Calculated properties

When the reaction MoO2Cl2 → MoO2Cl* + Cl* at a full inhibitor layer of CF3C2H4SH (bound by CF3C2H4SH → C3H4SF3* + ½ H2; 5.9 per nm²), less one molecule per cell, on bare Mo(110) surface (1.54 nm² cell, gas at 10 Pa) is calculated with transition-state theory on r²SCAN+rVV10 (remark: not checked against measurements; from a constrained structure, not a true saddle; the rate leaves out the wait in a deeper state, so may be far too fast; the reference layer relaxed to a lower form; the top may be a constrained point on the way into the layer; the top of the way in, as none of the reaction's own was located; with estimated vibrations), the base-10 logarithm of the Arrhenius A factor for reaction from the adsorbed precursor state in s⁻¹ at 400 °C is 12.2 and the log10 of the rate constant from the adsorbed state in s⁻¹ at 400 °C is 7.8.
We ran HSE06-D3(BJ)//r²SCAN+rVV10 on the reaction MoOCl4 → MoOCl4* (with its Mo=O added across a bond of the surface's Si, which opens) on alpha-cristobalite SiO2(101) with 4.9 surface OCH3 sites/nm² (1.63 nm² cell) (remark: r2SCAN+rVV10 missed its lab check on barriers) and found that its energy barrier with respect to the adsorbed state is 3.24 eV and its ETS relative to the separated reactants is 2.49 eV.
We ran r²SCAN+rVV10 on an inhibitor layer of dichlorodimethylsilane (bound by SiMe2Cl2 → SiC2H6Cl* + Cl*) on bare Cu(111) surface (1.48 nm² cell, 0.7 molecules per nm²) (remark: this layer may not form) and found that its vdW surface coverage fraction is 0.29, its diameter of the largest pinhole in the layer is 7.1 Å and its mean top-atom height of the adsorbed molecules above the surface is 4.1 Å.
When HfCl4 adsorbed on a full inhibitor layer of benzenethiol (bound by PhSH → C6H5S* + ½ H2; 2.0 per nm²) on bare W(110) surface (1.48 nm² cell) is calculated with optB88-vdW//r²SCAN+rVV10 (remark: not checked against measurements), the molecular ΔE_ads (negative for binding) is -0.78 eV.
When dicarbonyl(cyclopentadienyl)(ethyl)ruthenium adsorbed on a full inhibitor layer of aniline (bound by aniline → C6H6N* + ½ H2; 4.5 per nm²) on bare TiN(100) (1.78 nm² cell) is calculated with optB88-vdW//r²SCAN+rVV10 (remark: not checked against measurements), the molecular ΔE_ads (negative for binding) is -0.61 eV.
We ran transition-state theory on rev-vdW-DF2//r²SCAN+rVV10 on the reaction HfCl4 → HfCl3* + Cl* at a full inhibitor layer of octylphosphonic acid (bound by OctPO3H2 + OH* → PC8H17O3* + H* + H2O; 5.0 per nm²) on amorphous HfO2 with 6.7 OH per nm² (1.19 nm² cell, gas at 10 Pa) (remark: not checked against measurements; from a constrained structure, not a true saddle; one patch of a glass that a learned potential made; the reference layer relaxed to a lower form; with estimated vibrations) and found that its log10 of the rate constant from the adsorbed state in s⁻¹ at 250 °C is -26.4.
We ran transition-state theory on r²SCAN+rVV10 on the reaction C4H10O3P* + H2O → BuPO3H2 + OH* at a full inhibitor layer of butylphosphonic acid (bound by BuPO3H2 → PC4H10O3* + ½ H2; 5.2 per nm²) on bare cubic TaN(100), distorted (1.54 nm² cell, gas at 10 Pa) (remark: this method missed its lab check on layers' densities and losses; a structure isn't fully relaxed; other bonds change too; the ideal slab's distortion is peculiar to this cell; the reference surface relaxed to a lower form) and found that its lg(r_net / s⁻¹) per site, competing pathways excluded, T = 150 °C is -20.9, its lg(r_net / s⁻¹) per site, competing pathways excluded, T = 250 °C is -15.1, its lg(r_net / s⁻¹) per site, competing pathways excluded, T = 350 °C is -11.1 and its lg(r_net / s⁻¹) per site, competing pathways excluded, T = 450 °C is -8.2.
When the reaction Hf(NMe2)4 → Hf(NMe2)3* + NMe2* (Hf(NMe2)4 = tetrakis(dimethylamido)hafnium) at a full inhibitor layer of acetic acid (bound by AcOH + OH* → C2H3O2* + H2O; 4.1 per nm²), less one molecule per cell, on amorphous MoO3 with 4.1 OH per nm² (a model of molybdenum's native oxide) (1.46 nm² cell, gas at 10 Pa) is calculated with transition-state theory on r²SCAN+rVV10 (remark: not checked against measurements; from a constrained structure, not a true saddle; its electronic state is in doubt; one patch of a glass that a learned potential made; the reference layer relaxed to a lower form; with estimated vibrations), the base-10 logarithm of the Arrhenius A factor for reaction from the adsorbed precursor state in s⁻¹ at 250 °C is 11.2.
When the reaction MoH2(PhEt)* + H2 → MoH2(H2)* + PhEt on Si(100)-(2×1), with one H on each dimer atom, carrying the product of Mo(PhEt)2 → Mo(PhEt)* + PhEt (with further changes of bonds) (1.18 nm² cell) is calculated with rev-vdW-DF2//r²SCAN+rVV10 (remark: not checked against measurements; a lower path may exist; the precursor's own reaction is doubtful; the products lie above the transition state), the energy barrier with respect to the adsorbed state is 1.80 eV and the ETS relative to the separated reactants is 1.73 eV.
We ran transition-state theory on rev-vdW-DF2//r²SCAN+rVV10 on the reaction Hf(NMe2)4 → C8H23HfN4* + H* (by C-H scission; Hf(NMe2)4 = tetrakis(dimethylamido)hafnium) on bare Ru(10-10) surface (0.92 nm² cell, gas at 10 Pa) (remark: this method missed its lab check on sticking probabilities; crowded by its periodic images; its electronic state is in doubt; r2SCAN+rVV10's magnetism here may be an artefact) and found that its lg(r_net / s⁻¹) per site, competing pathways excluded, T = 150 °C is 4.1, its lg(r_net / s⁻¹) per site, competing pathways excluded, T = 250 °C is 4.1, its lg(r_net / s⁻¹) per site, competing pathways excluded, T = 350 °C is 4.0 and its lg(r_net / s⁻¹) per site, competing pathways excluded, T = 450 °C is 4.0.
We ran HSE06-D3(BJ)//r²SCAN+rVV10 on the reaction Ru(chd)(CO)2* + H2 → RuH(CO)2(chd·H)* (and then RuC8H10O2 leaves to the gas) on amorphous Al2O3 with an OH density of 7.2 nm⁻², functionalized through Ru(chd)(CO)3 → Ru(chd)(CO)2* + CO, chd = cyclohexadiene (1.11 nm² cell) (remark: not checked against measurements; one patch of a glass that a learned potential made; the path runs on past a lower product; the slab has a lower form) and found that its reaction energy to the adsorbed products, relative to the separated reactants is 0.35 eV, its reaction energy from the separated reactants to the separated products is 1.47 eV and its desorption energy E_des of the gas-phase product is 1.12 eV.
We ran r²SCAN+rVV10 on the reaction Si-H* + MoCl5 → Si-Cl* + MoHCl4 on (0001)-oriented β-Si3N4 surface exposing 6.0 Si-H sites/nm² and 6.0 NH sites/nm² (1.50 nm² cell) and found that its dTS(Si–Cl) of the bond formed in the reaction is 2.35 Å, its dTS(Mo–H) of the bond formed in the reaction is 1.72 Å, its Si–H separation at the saddle point for the bond that breaks is 2.03 Å, its Mo–Cl separation at the saddle point for the bond that breaks is 2.55 Å, its lower bound on the imaginary frequency of the transition state is 109 1/cm and its zero-point energy difference between the transition state and the separated reactants is -0.01 eV.